First-principles data

orthorhombic Ti5Pd4In [Pmmm, No. 47] by r2SCAN => B0 146 GPa
hexagonal MnZn3 [P63/mmc, No. 194] by r2SCAN => ρλ along the worst axis 10.3 ×10⁻¹⁶ Ω m², transport spin polarization 51 %
La2Au4Ga3Al [P-4m2] by r2SCAN => width of the hyperbolic region 0.00 eV, mean imaginary dielectric constant ε₂ due to interband transitions at wavelengths of 800 to 2500 nm 30
triclinic MgAs2I8 [P-1, No. 2] by r2SCAN+rVV10 => As 4s orbital occupancy per atom 1.9, normalized first moment of the occupied As 4s projected density of states about the VBM -10.19 eV, As 4p orbital occupancy per atom 2.8, I 5p orbital occupancy per atom 5.2, normalized first moment of the occupied I 5p projected density of states about the VBM -1.62 eV
orthorhombic ScPtGa2 [Cmcm, No. 63] by r2SCAN => imaginary part of the interband dielectric function at 0.5 eV 40, imaginary part of the interband dielectric function at 0.75 eV 26, imaginary part of the interband dielectric function at 1 eV 25, imaginary part of the interband dielectric function at 1.25 eV 22, imaginary part of the interband dielectric function at 1.5 eV 26, imaginary part of the interband dielectric function at 2 eV 22
PtVS4 [P1] by r2SCAN+rVV10 => magnetic moment 0.00 Bohr magnetons per atom
tetragonal ordered ScIn0.2Al0.8 [P4/mmm, No. 123] by r2SCAN => Sc 3d orbital occupancy per atom 2.0, centroid of the occupied Sc 3d PDOS (EF = 0) -1.88 eV, In 5s orbital occupancy per atom 1.2, centroid of the occupied In 5s PDOS (EF = 0) -6.23 eV, In 5p orbital occupancy per atom 2.4, centroid of the occupied In 5p PDOS (EF = 0) -2.82 eV
Rh5Al6 [Immm] by r2SCAN => single-crystal elastic constant C44 93.2 GPa, single-crystal elastic constant C55 81.1 GPa, single-crystal elastic constant C66 97.5 GPa